DFT results

Compound, Case, Functional, Remark, Result
"chlorinated monoclinic HfO2(-111), with 2.3 terminal Cl and 6.9 bridging Cl per nm²", "recoil ejection of HfCl from the surface, kick along the outward normal to the group HfCl as a whole with ligands that it shared with its neighbours, which has 4 Hf-O, 2 Hf-Cl and 2 Cl-Hf bonds to the surface and whose Hf lies 2.16 Å below the highest atom, 1.31 nm² cell at 0 K, one trajectory after a recoil of 22.87 eV", r2SCAN molecular dynamics, "may be off, as the trajectory didn't conserve energy well", potential energy change at 113.14 fs 14.08 eV; potential energy change at 149.85 fs 14.24 eV; potential energy change at 191.74 fs 15.65 eV; potential energy change at 234.13 fs 13.77 eV; potential energy change at 273.16 fs 12.50 eV; potential energy change at 316.35 fs 13.79 eV
Ru(hfac)2(CO)2 adsorbed on Ru(0001) precovered with 12.6 Si per nm², "1.59 nm² cell, hfac: hexafluoroacetylacetonate", rev-vdW-DF2, this method missed its lab check on clean surfaces; an adsorbed state may be short-lived; the layer has a lower arrangement that the search missed; the search may have missed a lower arrangement of the layer; the clean surface was searched harder than the layer, "change in adsorbate binding energy from the clean surface (positive = weakened, negative = strengthened) 2.16 eV"